DFT results

Crystal  Symmetry  System  Theory  Result  observed
CaC2 (calcium carbide)  I4/mmm  (001) biaxial strain, ε∥ = +4.5%, ε⊥ = 0  DFT-PBEsol  lowest zone-centre optic mode frequency (negative when imaginary) 163.1 1/cm; orientationally averaged electronic relative permittivity εr,∞ 3.936; mean long-wavelength refractive index 1.984; optical anisotropy Δn (ne − no) 0.274  unstrained CaC2 (I4/mmm): size of the birefringence = 0.05 (at 589 nm); unstrained CaC2 (tetragonal, I4/mmm): refractive index = 1.75 (at 589 nm, single value)
TiNBr  R-3m  +1.5% biaxial strain in the (0001) plane  evGW0@r2SCAN  theoretical lowest direct bandgap 2.644 eV  -
LaCrO4 (lanthanum chromate(V))  I4_1/a  ferromagnetic  DFT-r2SCAN  ΔHf -2.80 eV per atom  -
Ir3Si2  P-3m1  (0001) biaxial strain, ε∥ = +2%, ε⊥ = 0  LDA (VWN)  average DOS within approximately ±0.2 eV of the Fermi level 0.220 states/eV per atom  -